Computed values

body-centered cubic Nb, palladium–vacancy pair moving on the niobium sublattice, path: the lowest for long-range travel by RPBE (remark: an unconfirmed saddle; the same calculation in PBEsol missed its lab check) => ΔV$_m$ (> 0 if the migration barrier rises under compression) 1.3 Å^3, rate of change of the diffusion barrier with equibiaxial tensile strain in the (110) plane, lowest value over orientations -71 meV/%, strain derivative of the migration barrier for biaxial strain in the (110) plane (tensile positive), maximum over orientations 57 meV/%, strain coefficient of the migration energy under uniaxial tension along [100] -4 meV/%
bcc Ta, chromium–vacancy pair moving on the tantalum sublattice, path: the lowest for long-range travel by RPBE (remark: the same calculation in PBEsol missed its lab check) => ΔV$_m$ (> 0 if the migration barrier rises under compression) 3.6 Å^3, rate of change of the diffusion barrier with equibiaxial tensile strain in the (110) plane, lowest value over orientations -45 meV/%, strain derivative of the migration barrier for biaxial strain in the (110) plane (tensile positive), maximum over orientations -37 meV/%, strain coefficient of the migration energy under uniaxial tension along [100] -10 meV/%